First-principles data

[r²SCAN+rVV10] free-standing HfO2 slab (parent phase: polar orthorhombic Pca21, orientation: (010), cation layers: 6), polar axis c, with 2 NH3 taken up on each face per 26 Å² cell (remark: not checked against measurements): average bond length d_avg of surface O coordinated to 4 metal atoms = 2.18 Å, Bader partial charge averaged over surface oxygen atoms bridging 4 cations = -1.34 e, ⟨M–OH⟩ bond length for surface OH shared by 2 metal centers = 2.15 Å, avg. OH Bader charge (at the surface, bound to 2 cations) = -0.73 e